Computed values

[GW (G0W0 from r²SCAN)] In2GaAs3 [Cmc2_1]: computed minimum vertical band gap = 0.602 eV
[MACE-MPA-0 (machine-learned potential)] ScTa2Ru [Immm]: ΔHf = -0.27 eV atom⁻¹
[r²SCANh] Ba2GeTe2F2 [P-4m2], S substituting for Te, 1 in 8: computed largest eigenvalue gap in the neighborhood of the Fermi level = 1.022 eV, computed energy separation between the highest filled and lowest empty states = 1.022 eV
[B1WC] ordered In0.5Ga0.5P0.25As0.75 [Pm]: computed largest eigenvalue gap in the neighborhood of the Fermi level = 0.847 eV, computed energy separation between the highest filled and lowest empty states = 0.847 eV
[PBEsol] Ca3Ir4Sn4 [I-43m]: near-Fermi-level density of states (DOS, window half-width ≈ 0.4 eV) = 0.470 states/eV per atom, polycrystalline shear modulus in the Voigt-Reuss-Hill approximation = 27.79 GPa, aggregate Young's modulus Y (VRH) = 76.96 GPa, elastic stiffness coefficient c11 = 131.9 GPa, elastic stiffness coefficient c12 = 101.1 GPa, elastic stiffness coefficient c44 = 41.22 GPa
[PET-OMat-S (machine-learned potential)] NiSn3 [P6_3/m]: ΔHf = -0.03 eV atom⁻¹
[GAM] Pt2NiCu3(100) slab [C2/m], slab thickness = 11.7 Å (remark: doubtful: it includes the strain energy of another functional's geometry): surface energy = 1.74 J m⁻²
[BEEF-vdW] La3RhSe2, film, in (001) orientation,, ~9 Å thick, indexed on the ordered crystal's axes, outermost Se replaced by S: electron work function = 2.69 eV
[PBEsol] MgCdZnTe3, film, in (010) orientation,, roughly 9 angstroms thick, using the ordered phase's crystallographic axes: CBM depth below vacuum = 3.54 eV
[PBEsol] Mg2InCuAl3Ge2 [Amm2]: reflectivity at 589 nm = 72.92 %, real refractive index (589 nm) = 3.177, extinction coefficient κ (λ = 589 nm) = 5.429, real refractive index (193 nm) = 0.383, extinction coefficient κ (λ = 193 nm) = 2.171
[r²SCAN+D3(BJ)] BiSbSSe2 [Pm]: ΔHf = -0.36 eV atom⁻¹
[PBEsol+SOC] Sr2UCu2S5 [C2/m]: largest single-site spin moment (m_max) = 1.616 μ_B, largest magnitude of the atomic orbital moment μL = 1.986 μ_B